Within PBE+U, KCrO2F in P2_1/m, No. 11 is found to have a magnetic moment of 0.4 μB/atom.
Within DFT-PBEsol, the Co-Pt-Pd compound Co2PtPd in Pmmm, No. 47 (+1.5% biaxial strain in the (001) plane) is found to have a density of states within about 0.2 eV of the Fermi level of 1.180 states/eV per atom, a mean Fermi velocity of 3.100 10⁵ m/s, a spin polarisation near the Fermi level of -68.30 %, a largest spin moment on one atom of 1.863 μB and a mean in-plane stress, positive in tension of 6.463 GPa.
HgZnAsI in P3m1 was studied in r2SCAN+D3(BJ) (remark: doubtful: it includes the strain energy of another functional's geometry), where its formation energy equals -0.3 eV/atom.
Within DFT-PBE, strontium manganese tin oxide (Sr2MnSnO6) in I4/m, No. 87 (remark: doubtful) is found to have a hole mass (harmonic mean over directions) of 2.820 m_e.